First-principles data

| formula | case | method | remark | per-cell infrared absorption intensity summed over x and y in the surface plane [km/mol] |
|---|---|---|---|---|
| α-cristobalite SiO2(101) with 4.9 single silanols per nm² | band of the O-H stretch of OH bonded to Si (one mode per cell) at the reacting site before the step In-O-H* + HfCl4 → In-O-HfCl3* + HCl (earlier: InMe3 binds at O-H and loses Me as CH4, then H2O replaces the grafted group's Me with OH, releasing CH4 (twice)), 1.6 nm² cell | PBEsol | not checked against measurements; rough, from few k-points | 410 |